{"formula": "Ca6Ge2SO", "sg": "Fm-3m", "xc": "GGA-PBE", "remark": "doubtful: the cell and its end members may not have kept one structure", "energy of mixing ΔE_mix (reference states: Ca3GeO and Ca3GeS, both in space group Pm-3m) [meV atom⁻¹]": 4.185}